rhombohedral ZnSiO<sub>3</sub> (space group R32, #155) by PBEsol (remark: doubtful) => hole mass (harmonic mean over directions) 1.279 m_e
Hf2Ta2Se7Te (space group Pm) by TM => density of states within about 0.4 eV of the Fermi level 0.392 states/eV per atom
Ni3In2 (space group P-3m1) by LDA+SOC => calculated band gap 0.00 eV
rhombohedral Eu<sub>3</sub>SnZnTe<sub>5</sub> (space group R3m, #160), biaxial ε<sub>∥</sub> = +1.5%, (0001) plane by HSE06 => net magnetic moment 2.10 μB per atom